* RuNi3Si8 (space group P4/mmm): TPSS (remark: doubtful: it includes the strain energy of another functional's geometry) formation energy -0.35 eV/atom